Computed values

compound	symmetry	theory	N(E) within ~0.2 eV of E_F [states/eV per atom]
GeGa2Te4	R-3m	PBEsol	0.524